First-principles data

[r2SCAN] PdGa4Al [I4/mcm], cadmium substitutional on aluminum (Cd_Al), with 25% cadmium (remark: doubtful): electronic density of states near the Fermi level (within about 0.4 eV) = 0.278 states/eV per atom
[r2SCAN] Ti2NbCo2Al3 [Pmm2]: electronic density of states near the Fermi level (within about 0.4 eV) = 0.665 states/eV per atom, spin polarization ratio near the Fermi energy = 20.28 %, maximum spin magnetic moment on a single atom = 1.275 Bohr magnetons